Simulation summary

harmonic transition-state theory on r2SCAN+rVV10//rev-vdW-DF2 predicts that the dissociation of adsorbed HI into adsorbed H and I on Ru(0001) with 2.9 preadsorbed CH2CHCH2 per nm² (slab cell with a surface area of 1.02 nm²) (remark: the same calculation in rev-vdW-DF2 missed its lab check on clean surfaces' barriers; any barrier to entering the layer is left out) has a log10(s_r) at 300 °C, with s_r the reactive sticking coefficient without blocking by the layer of 0.0. harmonic transition-state theory on rev-vdW-DF2 gives BH3* dissociation into BH2* + H* on the Mo(110) surface at an acac coverage of 2.3 nm⁻² (1.75 nm² cell, acac: acetylacetonate) (remark: this method missed its lab check on clean surfaces' barriers; the layer has a lower arrangement that the search missed; the barrier may be too high, as the path starts above the reactants' lowest state; any barrier to entering the layer is left out) a log10(s_r) at 300 °C, with s_r the reactive sticking coefficient without blocking by the layer of 0.0. harmonic transition-state theory on optB88-vdW//rev-vdW-DF2 predicts that the elementary step CH3CH2I* → C2H5* + I* on CH2CHCH2-covered Rh(111) with 3.0 preadsorbed CH2CHCH2 per nm² (slab cell with a surface area of 1.01 nm²) (remark: the same calculation in rev-vdW-DF2 missed its lab check on clean surfaces' barriers; any barrier to entering the layer is left out) has a log10(s_r) at 300 °C, with s_r the reactive sticking coefficient without blocking by the layer of -0.1. harmonic transition-state theory on RPBE//rev-vdW-DF2 gives the reaction AlH3(N(CH3)3)* → AlH3* + N(CH3)3* on Ir(111) precovered with 2.5 Me-amd per nm² (1.61 nm² cell, Me-amd: N,N'-dimethylacetamidinate) (remark: the barrier may be too high, as the path starts above the reactants' lowest state; may be too fast, as any rise to the separated fragments isn't counted) a log10(s_r) at 300 °C, with s_r the reactive sticking coefficient without blocking by the layer of -10.1. harmonic transition-state theory on r2SCAN+rVV10//rev-vdW-DF2 gives dissociation of adsorbed Si3H8 into adsorbed SiH3SiHSiH3 and adsorbed H on Ni-terminated δ-Ni2Si(100), axes ordered b < a < c, at a CO precoverage of 5.7 nm⁻² (slab cell with a surface area of 1.05 nm²) (remark: the same calculation in rev-vdW-DF2 missed its lab check on clean surfaces' barriers) a log10(s_r) at 300 °C, with s_r the reactive sticking coefficient without blocking by the layer of 0.0. harmonic transition-state theory on rev-vdW-DF2 predicts that the reaction AlH3(N(CH3)3)* → AlH2(N(CH3)3)* + H* on Al-terminated Al3Ti(110) precovered with 6.4 I per nm² (slab cell with a surface area of 1.4 nm²) (remark: this method missed its lab check on clean surfaces' barriers; the layer has a lower arrangement that the search missed; any barrier to entering the layer is left out; may be too fast, as any rise to the separated fragments isn't counted) has a log10(s_r) at 300 °C, with s_r the reactive sticking coefficient without blocking by the layer of 0.0.